crystal  symmetry  case  method  remark  ¹⁴N Fermi contact hyperfine constant [MHz]  ¹⁴N dipolar HFCC A<sub>dip</sub> (A∥ = A<sub>iso</sub> + 2A_dip) [MHz]
wurtzite gallium nitride  -  In<sub>Ga</sub>–Cd<sub>Ga</sub> pair, charge +1, spin 1, about C1 symmetry, nucleus: N with 3 Ga at 1.93 to 1.95 Å and 1 Cd at 2.20 Å, 3.54 Å from the atom with the most spin  r²SCAN on HSE06 geometries  in a test radical the isotropic part was over 25% off the all-electron value  7.80  5.49
wurtzite AlN  P63mc  Hf on Al's site next to a vacancy of Al, charge -1, spin 1/2, about C1 symmetry, nucleus: N with 4 Al at 1.89 to 1.90 Å, 2.89 Å from the atom with the most spin  r²SCAN on HSE06 geometries  in a test radical the isotropic part was over 25% off the all-electron value  5.08  2.20